Simulation summary

We ran PBEsol on HSE06 geometries on As on C's site next to interstitial C in C (Fd-3m) (charge +2, spin 1/2, about Cs symmetry, nucleus: C with 3 C at 1.40 to 1.49 Å and 1 As at 1.82 Å, 2.15 Å from the atom with the most spin) and found that its carbon-13 contact hyperfine coupling is 74.9 MHz, its axial component b of the carbon-13 hyperfine tensor (A∥ = a + 2b) is 10.6 MHz and its integrated spin magnetization in the atom's Voronoi volume is 0.084 electrons.